The (001) surface of Cr4AlTe8 [F-43m] (5.5 Å film) was studied in PBEsol, where its surface energy equals 0.32 J/m2.
Within r2SCAN+D3(BJ), a 2D form of rhombohedral BiSbSe2Te [R3m, No. 160] (layer number N = 1) is found to have a mean distance to the nearest neighbour of 2.896 Å, a height between the outermost atoms of 7.218 Å and a lattice constant a of 4.155 Å.
Within HSEsol, the (10-10) surface plane of rhombohedral Al2W3Ti3 [R32, No. 155] (10.2 Å thick layer) (remark: doubtful: it includes the strain energy of another functional's geometry) is found to have a surface energy of 2.58 J/m2.
Within HISS, a 2D form of monoclinic Ta2Te3 [C2/m, No. 12] (layer number N = 1) is found to have a density of states within about 0.2 eV of the Fermi level of 0.292 states/eV per atom.
Within r2SCAN+rVV10, Pt substituting for Ta in 2H-TaSe2 [P63/mmc] (1 in 8) (remark: doubtful: it includes the strain energy of another functional's geometry) is found to have a substitution energy of 1.87 eV.
Within HSE06, the (110) surface of Sr2Sn3O8 [C2/m] (16.7 Å film) is found to have a computed band gap of 3.60 eV.
W substituting for Nb in KNbO3 [Amm2] (1 in 6) was studied in r2SCAN+D3(BJ)-ATM, where its substitution energy equals 2.20 eV.
monoclinic Sn2Ge2Si3C [Pm, No. 6] was studied in r2SCAN, where its volume equals 21.6 Å³/atom.